Calculated properties

With DFT (r2SCAN), we obtain for Sn2NiY (space group #71) an Y 4d orbital occupancy per atom of 2.2, an Y 4d-band center vs. EF (occupied states) of -2.51 eV, a Ni 3d orbital occupancy per atom of 8.9, a Ni 3d-band center vs. EF (occupied states) of -2.12 eV, a Sn 5s orbital occupancy per atom of 1.4 and a Sn 5s-band center vs. EF (occupied states) of -7.87 eV. With r2SCAN+U, we obtain for FeP4O12 (space group C2/c) an average Bader charge of Fe of 2.13 e, an average Bader charge of P of 3.88 e and an average Bader charge of O of -1.47 e. With r2SCAN+U, we obtain for fenaksite (FeNaKSi4O10) a heat of formation of -2.80 eV per atom. With DFT (r2SCAN), we obtain for PaAgLi2S4 (space group #10) an energy separation between the two highest valence bands of 0.44 eV. With DFT (r2SCAN), we obtain for Fe8As (space group #139) a DOS at EF of 0.61 per eV per atom. Calculations on Hf10NbAlSb4 (space group I422) with DFT (r2SCAN) yield a heat of formation of -0.45 eV per atom. With DFT (r2SCAN), we obtain for Ga4Ni5Nb (space group #123) an intensity reflection coefficient at 450 nm of 45 %, an intensity reflection coefficient at 550 nm of 43 %, an intensity reflection coefficient at 633 nm of 46 % and an intensity reflection coefficient at 650 nm of 47 %. Calculations on Ni2Sc6N (space group #14) with DFT (r2SCAN) yield a Sc 3d contribution to N(EF) in states per eV per Sc atom of 1.15, a Ni 3d contribution to N(EF) in states per eV per Ni atom of 0.37 and a N 2p contribution to N(EF) in states per eV per N atom of 0.061. With DFT (r2SCAN), we obtain for Zr2Ti2GeSi (space group P4mm) a real part of the dielectric function at 633 nm of 3.8 and an imaginary part of the dielectric constant at a wavelength of 633 nm of 20. With DFT (r2SCAN), we obtain for BeLuLa3S7 (space group #173) a S 3p orbital occupancy per atom of 4.7 and a VBM-referenced center of mass of the occupied S 3p partial DOS of -1.91 eV. Calculations on LaMgAg4Zn2 (space group R-3m) with DFT (r2SCAN) yield a plasma frequency of 5.35 eV, a root mean square (RMS) electron velocity on the Fermi surface of 6.08 ×10⁵ m/s, a ρλ of 11.9 ×10⁻¹⁶ Ω m², a lowest plasma frequency ωp of 3.95 eV, a largest principal value of ωp of 5.93 eV and an electrical resistivity times electron mean free path (ρ·λ) for transport along the best axis of 10.0 ×10⁻¹⁶ Ω m². Calculations on Ta2V4In3C3 (space group C2/c) with DFT (r2SCAN) yield a density of states at the Fermi level with spin-orbit coupling of 0.52 per eV per atom. With r2SCAN+rVV10, we obtain for Ag2Te3 (space group #71) an Im ε_inter at ħω = 0.5 eV of 44, an Im ε_inter at ħω = 0.75 eV of 32, an Im ε_inter at ħω = 1 eV of 12, an Im ε_inter at ħω = 1.25 eV of 6.6, an Im ε_inter at ħω = 1.5 eV of 4.6 and an Im ε_inter at ħω = 2 eV of 2.3. With DFT (r2SCAN), we obtain for Rh2Nb6Ti (space group #12) a distance between the nearest titanium and rhodium atoms of 2.70 Å and a dNN(Nb–Nb) of 2.72 Å. With DFT (r2SCAN), we obtain for Y5Al (space group P4/mmm) a heat of formation of -0.12 eV per atom. With DFT (r2SCAN), we obtain for AuAgSr (space group #187) an elastic modulus c11 of 97.9 GPa, an elastic modulus c12 of 68.2 GPa, an elastic modulus c13 of 30.8 GPa, an elastic modulus c33 of 50.2 GPa and an elastic modulus c44 of 20.7 GPa. Calculations on Al9Au2Ba3 (space group #71) with DFT (r2SCAN) yield an Im ε_inter at ħω = 3 eV of 12 and an Im ε_inter at ħω = 5 eV of 5.0. With r2SCAN+rVV10, we obtain for C4H6CdClN2O4P (space group #2) an elastic modulus c11 of 55.6 GPa, an elastic modulus c12 of 21.4 GPa, an elastic modulus c13 of 26.7 GPa, an elastic modulus c22 of 64.0 GPa, an elastic modulus c23 of 16.8 GPa and an elastic modulus c33 of 40.5 GPa. Calculations on Al2Cs2Si3O10 (space group #43) with DFT (r2SCAN) yield an Al quadrupolar coupling constant CQ (absolute value) of 1.01 MHz and a frequency of the uppermost Al NQR line of 0.268 MHz. With DFT (r2SCAN), we obtain for KSr(CO3)F (space group P-6m2) an in-plane (ab) electron effective mass of 0.66 m₀ and an effective mass of electrons along the crystallographic c axis of 0.56 m₀. With r2SCAN+U, we obtain for Sr2TaMoO6 (space group Fm-3m) a Ta 5d orbital occupancy per atom of 2.5, a VBM-referenced center of mass of the occupied Ta 5d partial DOS of -5.83 eV, a Mo 4d orbital occupancy per atom of 4.1, a VBM-referenced center of mass of the occupied Mo 4d partial DOS of -3.53 eV, an O 2p orbital occupancy per atom of 5.1 and a VBM-referenced center of mass of the occupied O 2p partial DOS of -4.41 eV. Calculations on CdIrLiH6 (space group #216) with DFT (r2SCAN) yield an Ir 5d orbital occupancy per atom of 8.2, a VBM-referenced center of mass of the occupied Ir 5d partial DOS of -1.81 eV, a Cd 4d orbital occupancy per atom of 10, a VBM-referenced center of mass of the occupied Cd 4d partial DOS of -7.06 eV, a H 1s orbital occupancy per atom of 1.3 and a VBM-referenced center of mass of the occupied H 1s partial DOS of -2.97 eV. With hybrid DFT (HSE06), we obtain for Y2CaS4 (space group #62) a theoretical band-gap energy of 2.46 eV. With DFT (r2SCAN), we obtain for Li2Ti2CoRhSn2 (space group P-4m2) a valence-band hole effective mass within the ab plane of 1.3 m₀ and a hole effective mass along c of 3.6 m₀.